formula	space group	case	method	remark	result
paracelsian-type SrGa2Si2O8	-	Er dopant on a Sr site	r2SCAN with HSE06 band edges	-	N_unpaired (excluding 4f, q = +1) 0.00; N_unpaired (excluding 4f, q = 0) 1; N_unpaired (excluding 4f, q = -1) 0.00
monoclinic K3VO3S	P21/m	Sm dopant on a K site, site 2e at 0.72 0.25 0.22	r2SCAN with HSE06 band edges	further charges may be stable	N_unpaired (excluding 4f, q = +2) 0.00; N_unpaired (excluding 4f, q = +1) 1; N_unpaired (excluding 4f, q = 0) 2
delafossite silver aluminum oxide	R-3m	Sm dopant on an Ag site	r2SCAN with HSE06 band edges	further charges may be stable	N_unpaired (excluding 4f, q = +2) 0.00; N_unpaired (excluding 4f, q = +1) 1; N_unpaired (excluding 4f, q = 0) 0.00
cubic Er2MgSe4	Fd-3m	Zr dopant on an Er site	r2SCAN+rVV10 with HSE06 band edges	further charges may be stable	N_unpaired (excluding 4f, q = +1) 0.00; N_unpaired (excluding 4f, q = 0) 1
monoclinic Sr3B2S6	C2/c	Nd dopant on a Sr site, site 8f at 0.16 0.49 0.59	r2SCAN with HSE06 band edges	further charges may be stable	N_unpaired (excluding 4f, q = +1) 0.00; N_unpaired (excluding 4f, q = 0) 1
chalcopyrite zinc silicon arsenide	-	Nd dopant on a Zn site	r2SCAN with HSE06 band edges	-	N_unpaired (excluding 4f, q = +1) 0.00; N_unpaired (excluding 4f, q = 0) 1; N_unpaired (excluding 4f, q = -1) 0.00
Tb3CuSiSe7	P63	Tb vacancy	r2SCAN with HSE06 band edges	further charges may be stable	N_unpaired (excluding 4f, q = +1) 0.00; N_unpaired (excluding 4f, q = -1) 0.00; N_unpaired (excluding 4f, q = -2) 1; N_unpaired (excluding 4f, q = -3) 0.00
rhombohedral ordered Ga0.25Al1.75O3	R-3	Dy dopant on a Ga site	r2SCAN with HSE06 band edges	-	N_unpaired (excluding 4f, q = +1) 1; N_unpaired (excluding 4f, q = 0) 0.00; N_unpaired (excluding 4f, q = -2) 0.00
tetragonal PdB2O4	I-42d	Er dopant on a Pd site, site 4a at 0 0 0	r2SCAN with HSE06 band edges	further charges may be stable	N_unpaired (excluding 4f, q = +1) 0.00; N_unpaired (excluding 4f, q = 0) 1
cubic ordered Cu3Ta0.5Nb0.5Se4	F-43m	Pr dopant on a Cu site	r2SCAN with HSE06 band edges	further charges may be stable	N_unpaired (excluding 4f, q = +2) 0.00; N_unpaired (excluding 4f, q = +1) 1; N_unpaired (excluding 4f, q = 0) 0.00
monoclinic Li6Ho(BO3)3	P21/c	Mg dopant on a Ho site	r2SCAN with HSE06 band edges	further charges may be stable	N_unpaired (excluding 4f, q = 0) 1; N_unpaired (excluding 4f, q = -1) 0.00
orthorhombic TbErAg2Se4	Cmm2	Tb vacancy	r2SCAN with HSE06 band edges	further charges may be stable	N_unpaired (excluding 4f, q = +1) 0.00; N_unpaired (excluding 4f, q = -2) 1; N_unpaired (excluding 4f, q = -3) 0.00
orthorhombic KCuZrS3	Cmcm	Ho dopant on a Cu site	r2SCAN with HSE06 band edges	further charges may be stable	N_unpaired (excluding 4f, q = +2) 0.00; N_unpaired (excluding 4f, q = +1) 1
rhombohedral K4Er3ScO8	R-3m	Zr dopant on an Er site	r2SCAN with HSE06 band edges	further charges may be stable	N_unpaired (excluding 4f, q = +1) 0.00; N_unpaired (excluding 4f, q = 0) 1
barytocalcite Ba0.5Ca0.5CO3	-	Tb dopant on a Ca site	r2SCAN with HSE06 band edges	-	N_unpaired (excluding 4f, q = +1) 0.00; N_unpaired (excluding 4f, q = -1) 0.00; N_unpaired (excluding 4f, q = -2) 1; N_unpaired (excluding 4f, q = -3) 0.00
orthorhombic PrInO3 (praseodymium indate)	Pnma	Pr self-interstitial	r2SCAN with HSE06 band edges	further charges may be stable	N_unpaired (excluding 4f, q = +3) 0.00; N_unpaired (excluding 4f, q = +2) 1; N_unpaired (excluding 4f, q = +1) 0.00
rhombohedral Ga3O3(PO4)	R3m	Sm dopant on a Ga site	r2SCAN with HSE06 band edges	further charges may be stable	N_unpaired (excluding 4f, q = +2) 0.00; N_unpaired (excluding 4f, q = +1) 1; N_unpaired (excluding 4f, q = 0) 0.00
Li8Ta2O9	P-1	Dy on Li's site, site 2i at 0.29 0.63 0.05	r2SCAN with HSE06 band edges	further charges may be stable	N_unpaired (excluding 4f, q = +2) 0.00; N_unpaired (excluding 4f, q = +1) 1; N_unpaired (excluding 4f, q = 0) 2
triclinic Ca4TiN4	P-1	Sm dopant on a Ca site, site 2i at 0.27 0.52 0.93	r2SCAN with HSE06 band edges	-	N_unpaired (excluding 4f, q = +1) 0.00; N_unpaired (excluding 4f, q = 0) 1
Sr6SeS5	C2/m	Nd on Sr's site, site 4i at 0.25 0 0.75	r2SCAN+rVV10 with HSE06 band edges	further charges may be stable	N_unpaired (excluding 4f, q = +1) 0.00; N_unpaired (excluding 4f, q = 0) 1
Sm(IO3)3	P21/c	Ca on Sm's site	r2SCAN with HSE06 band edges	-	N_unpaired (excluding 4f, q = +1) 0.00; N_unpaired (excluding 4f, q = 0) 1; N_unpaired (excluding 4f, q = -1) 0.00
tetragonal NaPrO2	I41/amd	Pr self-interstitial	r2SCAN with HSE06 band edges	further charges may be stable	N_unpaired (excluding 4f, q = +3) 0.00; N_unpaired (excluding 4f, q = +2) 1
monoclinic Dy2OS2	P21/c	vanadium dopant on a Dy site, site 4e at 0.08 0.14 0.32	r2SCAN with HSE06 band edges	-	N_unpaired (excluding 4f, q = +2) 0.00; N_unpaired (excluding 4f, q = +1) 1; N_unpaired (excluding 4f, q = 0) 2; N_unpaired (excluding 4f, q = -1) 3
AgZn3InS5	P1	Dy on Ag's site, site 1a at 0.5 0.52 0.6	r2SCAN with HSE06 band edges	-	N_unpaired (excluding 4f, q = +2) 0.00; N_unpaired (excluding 4f, q = +1) 1; N_unpaired (excluding 4f, q = 0) 0.00